DFT results

(010)-oriented β-Ga2O3 with a hydroxylated surface (terminal OH: 5.8 × 10¹⁴ cm⁻², bridging OH: 5.8 × 10¹⁴ cm⁻²), surface Ga atom (bonded to 5 O, and to O of the adsorbate; 1.8 Å below the adsorbate-free surface's top heavy atom) beside the adsorbed product of the step O-GaEt2* + N2O → O-GaEt(OEt)* + N2 (earlier: GaEt3 binds at O-H and loses Et as C2H6), coverage 0.73 per nm² | PBEsol ΔSCF on r2SCAN+rVV10 geometries (remark: its lab check passed, but had no case like this; the product may have lower forms) | core-level Ga 2p3/2 binding-energy shift (relative to the substrate's own line) -0.14 eV